Within hybrid DFT (HSE06), ScTiAu2 [Pmm2] (1 + 1 superlattice) is found to have a net moment of 0.23 μB/atom. Within DFT (r2SCAN), Ni3Li [Pm-3m] is found to have a net moment of 0.40 μB/atom. CoPdMnNi [R3m] (1/1 superlattice) was studied in DFT (r2SCAN), where its net moment equals 1.70 μB/atom. Within vdW-DF2, Cr2TiSe4 [C2/m] is found to have a net moment of 1.06 μB/atom. A free-standing 2D crystal of NpO2F2 (neptunyl fluoride) was studied in PBEsol+U+SOC, where its net moment equals 0.19 μB/atom. NbTaCo3Ir [R3m] was studied in DFT (r2SCAN), where its net moment equals 0.82 μB/atom. VCrSnC [P-3m1] was studied in DFT-PBEsol, where its net moment equals 0.29 μB/atom. CoNiCu2 [Imm2] was studied in LDA (VWN), where its net moment equals 0.45 μB/atom. Within WC, isoferroplatinum (FePt3) (remark: not the ground state) is found to have a net moment of 1.06 μB/atom. Experimentally, FePt3 (disordered, Fm-3m) has a saturation moment per atom of 1 μB (disordered by plastic deformation, 24.9 at.% Fe). Within BEEF-vdW, ZrHfCrSe [Pmma] (2 + 2 superlattice) is found to have a net moment of 0.67 μB/atom. CoPtNi [P-6m2] was studied in PBEsol+SOC, where its net moment equals 0.97 μB/atom. Within rMGGAC, MnPtSe4 [C2/m] is found to have a net moment of 0.51 μB/atom. Within MS1, Zr2FeZn [P4/mmm] is found to have a net moment of 0.08 μB/atom. Within AM05, VRu2Si [Fm-3m] (remark: not the ground state) is found to have a net moment of 0.20 μB/atom. Au2MnRhS4 [P2/c] (2/2 superlattice) was studied in optPBE-vdW, where its net moment equals 0.25 μB/atom. MnNiN [P21212] (2/2 superlattice) was studied in MGGAC, where its net moment equals 0.74 μB/atom. Within DFT (r2SCAN), HfVNi2Ge2 [Pmm2] (2/2 superlattice) is found to have a net moment of 0.29 μB/atom. Within DFT-PBEsol, Nd2InAl [P4/mmm] is found to have a net moment of 1.78 μB/atom. TaNbCr3Co [P2/c] (2 + 2 superlattice) was studied in DFT-PBEsol, where its net moment equals 0.07 μB/atom. Within DFT-PBEsol, MnFePt2Ni4 [P-4m2] (2/2 superlattice) is found to have a net moment of 0.99 μB/atom. BaSrRuNbO6 [R-3m] (2 + 2 superlattice) was studied in DFT-PBEsol, where its net moment equals 0.10 μB/atom. Within DFT-PBEsol, Gd2SbO2 [I4/mmm] is found to have a net moment of 2.79 μB/atom. Within HLE17, Fe6ScAlN [P4/mmm] (2/2 superlattice) is found to have a net moment of 1.41 μB/atom. HfVTe4 [P-3m1] (2/2 superlattice) was studied in LDA+SOC, where its net moment equals 0.21 μB/atom.